Computed values

1. trigonal RbLiCrO4 (P31c), F_O defect (5-fold site), 1 in 24: HSE06 (remark: doubtful) theoretical width of the largest electronic gap close to EF 2.564 eV
2. monoclinic MgCdSSe (Cm), O_i⁰ defect, 36-atom cell, from the pure elements: r2SCAN formation enthalpy -0.7 eV
3. monoclinic ZrNbTe4 (C2/m), Zr_Nb⁰ defect, 36-atom cell, from the pure elements: rVV10 formation enthalpy -1.5 eV
4. V6SnGe (Pm-3), Ga substituting for Sn, 1 in 4: r2SCAN+SOC electronic density of states near the Fermi level (within about 0.4 eV) 1.238 states/eV per atom
5. rhombohedral Sc4Pd2CuIn (R-3m): PBEsol c33 170.6 GPa, c44 33.47 GPa, νH 0.343, longitudinal sound velocity vl (polycrystalline) 4.856 km/s, isotropic aggregate VS 2.376 km/s, Debye temperature ΘD from the average sound velocity 301.8 K
6. (100)-oriented monoclinic K2HgSeTe surface (P21/m), 15.9 Å film: PBEsol ionization energy 3.8 eV
7. monoclinic BaAgI3 (C2/m): HSE06 smallest interatomic separation 2.827 Å
8. (100)-oriented tetragonal LaSnSe surface (P4/nmm), 16.7 Å film: BEEF-vdW (remark: doubtful: it includes the strain energy of another functional's geometry) surface formation energy 0.9 J m-2
9. rhombohedral ReAgF6 (R-3), Tc_Re defect, 1 in 4: HSE12s total spin moment ms of the cell 8 μB, largest local spin magnetic moment μ_spin 1.950 μB
10. orthorhombic Ga3AlSb3As (Amm2): MACE-MPA-0 (machine-learned potential) polycrystalline shear modulus in the Voigt-Reuss-Hill approximation 26.02 GPa, Hill Young's modulus EH 66.68 GPa, highest phonon frequency at q = 0 for the cell used in the calculation 303.5 cm-1, mixing enthalpy with respect to Amm2 Ga3AlSb4 and Amm2 Ga3AlAs4 31.28 meV/atom, νH 0.282, Vickers hardness HV from an empirical formula 3.928 GPa
11. (10-10)-oriented rhombohedral LaAgAl4Ge2 surface (R-3m), 6.1 Å film: PBEsol surface formation energy 1.2 J m-2
12. tetragonal YFe2BSi (I4mm): PBEsol (remark: doubtful: it relaxed to a cell whose proportions differ from the given one's by over 8%) electronic density of states near the Fermi level (within about 0.4 eV) 0.843 states/eV per atom, spin polarisation near the Fermi level -34.45 %, largest local spin magnetic moment μ_spin 0.726 μB
13. (101)-oriented tetragonal CaLa2Pt2 surface (P4/mbm), 14.4 Å film: HSE06 vacuum work function 2.8 eV
14. (001)-oriented orthorhombic K2TlCl3 surface (Immm), 13.3 Å film: HISS theoretical minimum direct band gap 5.150 eV
15. cubic Co7Ga (Fm-3m), Pb_Ga defect, 1 in 4: r2SCAN electronic density of states near the Fermi level (within about 0.4 eV) 0.772 states/eV per atom, spin polarisation near the Fermi level -61.85 %, total spin moment ms of the cell 47.68 μB, largest local spin magnetic moment μ_spin 1.918 μB
16. MgCu2In (P63/mmc): HSE06 electronic density of states near the Fermi level (within about 0.4 eV) 0.251 states/eV per atom